| Compound | Symmetry | Case | Method | Remark | Highest Γ-point phonon frequency [1/cm] |
|---|---|---|---|---|---|
| hexagonal HfN2W | P-6m2, No. 187 | - | PET-OMAD-S (machine-learned potential) | without LO-TO splitting | 583 |
| B2 PtAl | Pm-3m | - | PBEsol | without LO-TO splitting | 225 |
| ZrAl2 | Fd-3m | - | PET-MAD-S 1.6 (machine-learned potential) | without LO-TO splitting | 476 |
| trigonal MgPb2SSe2 | P-3m1, No. 164 | - | PET-OMat-S (machine-learned potential) | without LO-TO splitting | 246 |
| tetragonal Ce2InO2 | I4/mmm, No. 139 | - | SevenNet-0 (machine-learned potential) | without LO-TO splitting | 356 |
| tetragonal PbPdRuZn | P4mm, No. 99 | biaxial ε∥ = +0.8%, (001) plane | PBEsol | without LO-TO splitting | 184 |
| In3GaSb2P2 | Cmm2 | at 4 GPa | PBE | without LO-TO splitting | 315 |
| orthorhombic AgIrMoTa | Pmm2, No. 25 | - | PET-OMat-S (machine-learned potential) | without LO-TO splitting | 223 |
| GaSe | - | sheet, +1% uniaxial strain along a shortest lattice vector | PET-OMAD-S (machine-learned potential) | without LO-TO splitting | 297 |
| rhombohedral IMg2P | R3m, No. 160 | - | PBE+D3(BJ) | without LO-TO splitting | 412 |
| trigonal S5Sc2Zn2 | P-3m1, No. 164 | - | vdW-DF-C09 | without LO-TO splitting | 382 |
| orthorhombic N2NbV | Pmm2, No. 25 | biaxial ε∥ = +1.6%, (001) plane | SevenNet-l3i5 (machine-learned potential) | without LO-TO splitting | 617 |